DFT results

We ran r2SCAN's bands fitted to HSE06's (with spin-orbit coupling) on Au2S [Pn-3m] (temperature: 600, bands: hse06, carriers: holes, doping: 19) and found that its E_g of the adopted band structure in HSE06 with spin-orbit interaction is 2.35 eV.

We ran r2SCAN's bands fitted to HSE06's (with spin-orbit coupling) on ordered GeTe0.75S0.25 [R-3m, #166] (temperature: 600, bands: hse06, carriers: holes, doping: 19) and found that its E_g of the adopted band structure in HSE06 with spin-orbit interaction is 0.40 eV.

We ran r2SCAN's bands fitted to HSE06's (with spin-orbit coupling) on CaBi2O6 [P-31m, #162] and found that its E_g of the adopted band structure in HSE06 with spin-orbit interaction is 2.67 eV.

We ran r2SCAN's bands fitted to HSE06's (with spin-orbit coupling) on Tl2In2Ga2Te9 [P-4, #81] (temperature: 600, bands: hse06, carriers: electrons, doping: 19) and found that its E_g of the adopted band structure in HSE06 with spin-orbit interaction is 1.21 eV.

When CuZnAuSiTe4 [I-4] (temperature: 600, bands: hse06, carriers: electrons, doping: 19) is calculated with r2SCAN's bands fitted to HSE06's (with spin-orbit coupling), the E_g of the adopted band structure in HSE06 with spin-orbit interaction is 1.20 eV.

We ran r2SCAN's bands fitted to HSE06's (with spin-orbit coupling) on ordered Cd0.25Zn0.75Sb2 [P21, #4] (temperature: 600, bands: hse06, carriers: electrons, doping: 19) and found that its E_g of the adopted band structure in HSE06 with spin-orbit interaction is 1.15 eV.

When AgCuHgSiTe4 [I-4, #82] (temperature: 600, bands: hse06, carriers: holes, doping: 19) is calculated with r2SCAN's bands fitted to HSE06's (with spin-orbit coupling), the E_g of the adopted band structure in HSE06 with spin-orbit interaction is 0.90 eV.

We ran r2SCAN's bands fitted to HSE06's (with spin-orbit coupling) on Cu2ZnO4 [I41/amd, #141] and found that its E_g of the adopted band structure in HSE06 with spin-orbit interaction is 2.23 eV.